Calculated properties

GeI3 (R-3), biaxial ε∥ = +3%, (10-10) plane; PBEsol+D3; theoretical bandgap energy: 1.42 eV